DFT results

r2SCAN run on a-InGaZnO4 obtained at a quenching rate of 3 K ps⁻¹, Ga atom (with a share of the trapped electrons; neighbours O at 1.94, 1.94 and 1.96 Å; nearest metal Zn at 2.44 Å; 1.39 Å from the defect) at an O vacancy (charge 0; the missing O was bonded to 1 Ga and 2 Zn; nearest metals Ga at 1.4 Å, Zn at 1.8 Å, Zn at 1.9 Å, Ga at 2.9 Å and Ga at 3.0 Å) (remark: not checked against measurements; a learned potential made the glass; with the core hole its sign may differ) finished: initial-state Ga 1s core-level binding energy shift relative to the Ga average in the defect-free film = -0.02 eV, initial-state Ga 1s core-level binding energy shift relative to the same atom in the defect-free structure = 0.19 eV